H2 adsorbed on a full inhibitor layer of butylamine (bound by BuNH2 → C4H10N* + ½ H2; 5.6 per nm²) on bare TiN(100) (1.78 nm² cell) was studied in rev-vdW-DF2//r2SCAN+rVV10 (remark: r2SCAN+rVV10 missed its lab check on layers' densities and losses), where its molecular adsorption energy, E(surface + molecule) − E(surface) − E(molecule) equals -0.05 eV.
Within HSE06-D3(BJ)//r2SCAN+rVV10, HfCl4 adsorbed on a full inhibitor layer of butanethiol (bound by BuSH + OH* → C4H9S* + H2O; 3.8 per nm²) on hydroxylated monoclinic HfO2(-111), with 2.3 terminal OH and 2.3 bridging OH per nm² (1.31 nm² cell) (remark: not checked against measurements; it binds more strongly between the inhibitors) is found to have a molecular adsorption energy, E(surface + molecule) − E(surface) − E(molecule) of -1.33 eV.
Tris(cyclopentadienyl)lanthanum adsorbed on a full inhibitor layer of butanethiol (bound by BuSH → C4H9S* + ½ H2; 6.1 per nm²), less one molecule per cell, on bare W(110) (1.48 nm² cell) was studied in optB88-vdW//r2SCAN+rVV10 (remark: not checked against measurements; the reference layer relaxed to a lower form), where its molecular adsorption energy, E(surface + molecule) − E(surface) − E(molecule) equals -1.02 eV.
(1,3-cyclohexadiene)(methylcyclopentadienyl)iridium adsorbed on clean Ru(0001) surface (A = 1.01 nm² per cell) was studied in r2SCAN+rVV10 (remark: crowded by its periodic images; the adsorbed molecule has a nearly broken bond), where its molecular adsorption energy, E(surface + molecule) − E(surface) − E(molecule) equals -3.72 eV.
Tricarbonyl(trimethylenemethane)ruthenium adsorbed on a full inhibitor layer of (3-aminopropyl)triethoxysilane (bound by APTES + H* → SiC7H18NO2* + C2H6O; 0.7 per nm²) on methylated a-SiO2 representing SiOCH, with surface densities of 2.8 nm⁻² for Si-CH3 and 1.4 nm⁻² for OH (A = 1.45 nm² per cell) was studied in optB88-vdW//r2SCAN+rVV10 (remark: not checked against measurements; one patch of a glass that a learned potential made; the slab may have a lower form), where its molecular adsorption energy, E(surface + molecule) − E(surface) − E(molecule) equals -0.88 eV.
MoO2Cl2 adsorbed on a full inhibitor layer of (dimethylamino)dimethyl(3,3,3-trifluoropropyl)silane (bound by SiMe2(C2H4CF3)(NMe2) + H* → SiC5H10F3* + C2H7N; 1.8 per nm²), less one molecule per cell, on non-crystalline Al2O3 with 7.2 surface OH groups per square nanometer (A = 1.11 nm² per cell) was studied in rev-vdW-DF2//r2SCAN+rVV10 (remark: not checked against measurements; one patch of a glass that a learned potential made; the slab has a lower form), where its molecular adsorption energy, E(surface + molecule) − E(surface) − E(molecule) equals -1.33 eV.
HfCl4 adsorbed on a full inhibitor layer of butylsilane (bound by SiH3(nBu) → SiC4H11* + ½ H2; 6.1 per nm²) on clean Cu(111) surface (A = 1.48 nm² per cell) was studied in optB88-vdW//r2SCAN+rVV10 (remark: not checked against measurements), where its molecular adsorption energy, E(surface + molecule) − E(surface) − E(molecule) equals -0.45 eV.